- SnSiO4 [Cmmm], In substituting for Si, 1 in 4: vdW-DF-cx (remark: doubtful: it includes the strain energy of another functional's geometry) substitution energy E_sub 4.49 eV
- thenardite (Na2SO4) [Fddd], F substituting for O, 1 in 16: PBEsol substitution energy E_sub 1.04 eV
- Ga2InPAs2 [No. 8], Ge-on-P substitution (GeP), 1/5 substitution: r2SCAN (remark: doubtful) substitution energy E_sub 1.61 eV
- MoW3Si8 [No. 10], Hf-on-W substitution (HfW) (site 1 of 2), 1/6 substitution: PBEsol substitution energy E_sub 0.43 eV
- β-ZrNCl, Br-on-Cl substitution (BrCl), 1/8 substitution: PBE+D3(BJ) substitution energy E_sub 0.34 eV
- thortveitite-type Mg2As2O7 [C2/m], Bi substituting for As, 1 in 6: WC (remark: doubtful: it includes the strain energy of another functional's geometry) substitution energy E_sub 2.64 eV
- tetragonal BiOI [P4/nmm], Sn substituting for Bi, 1 in 8: PBE+D3(BJ) substitution energy E_sub 0.60 eV
- zinc-blende SiGe [No. 216], Al-on-Si substitution (AlSi), 1/16 substitution: MACE-MPA-0 (machine-learned potential) substitution energy E_sub 0.13 eV
- HfZrO4 [P-4m2], F substituting for O (next to 2 Hf), 1 in 16: optB88-vdW (remark: doubtful: it includes the strain energy of another functional's geometry) substitution energy E_sub 1.81 eV
- YF3 [No. 221], In-on-Y substitution (InY), 1/8 substitution: r2SCAN substitution energy E_sub 6.53 eV
- Al4Se3S [No. 156], Pb-on-Al substitution (PbAl) (site 2 of 4), +3% biaxial strain in the (0001) plane, 1/16 doping: PBE+D3(BJ) substitution energy E_sub 1.86 eV
- Si5C2Ge3 [Cm], B substituting for C (site 1 of 2), 1 in 6: PET-OMAD-S (machine-learned potential) substitution energy E_sub -1.04 eV
- Sc4S3Se3, Pb-on-Sc substitution (PbSc) (next to 4 S and 2 Se) in a sheet, 1/8 substitution: MACE-MPA-0 (machine-learned potential) substitution energy E_sub 3.51 eV
- FeCoC2O6 [R-3], In substituting for Co, 1 in 4: LDA substitution energy E_sub -1.13 eV
- HfZrCN [R3m], Ti substituting for Hf, 1 in 7: PET-MAD-S 1.6 (machine-learned potential) substitution energy E_sub 0.31 eV
- Hg2STe [No. 156], Ag-on-Hg substitution (AgHg) (next to 1 S and 3 Te), 1/18 substitution: PBE+D3(BJ) substitution energy E_sub 0.38 eV